DFT results

## silicon vacancy (V_Si) near the interface of SiO2 with (110)-oriented Si0.75Ge0.25 coherently strained to silicon, 8.5 Å into the Si0.75Ge0.25 from interface 2, at a site bonded to 1 Ge + 3 Si
DFT (r2SCAN) results
remark: one site in one model; one charge is only metastable; a nearby site is lower; a lower state of another sort isn't counted; the same calculation in HSE06 missed its lab check
thermodynamic charge transition level ε(+1/0) referenced to the Si0.75Ge0.25 valence band maximum: -0.35 eV
thermodynamic charge transition level ε(-1/-2) referenced to the Si0.75Ge0.25 valence band maximum: 0.68 eV

## interstitially incorporated Ge close to where the HfO2/SiO2 stack meets a strained Si0.75Ge0.25(001) layer pseudomorphic to Si, 0.3 Å into the Si0.75Ge0.25 from interface 4, the lower (001) face of Si0.75Ge0.25 against SiO2, bonded to 3 Ge + 2 Si at charge +2, bonded to 1 Ge + 1 H + 1 Si at charge -1
HISS results
remark: one site in one model; a metastable level in HSE06; the same calculation in HSE06 missed its lab check
thermodynamic charge transition level ε(+2/+1) referenced to the Si0.75Ge0.25 valence band maximum: 0.00 eV